* V4NiGa in Cmmm: GGA-PBEsol N(E) within ~0.2 eV of EF 0.725 states/eV per atom
* Zr₂MoSi₆ (001) in C222, slab thickness = 13.4 Å: r²SCAN N(E) within ~0.2 eV of EF 0.391 states/eV per atom
* Zr₆CuTe₂ in P6̄2m: optPBE-vdW N(E) within ~0.2 eV of EF 0.575 states/eV per atom
* CaY₃ (0001) in P6₃/mmc, slab thickness = 11.4 Å: HSE N(E) within ~0.2 eV of EF 2.235 states/eV per atom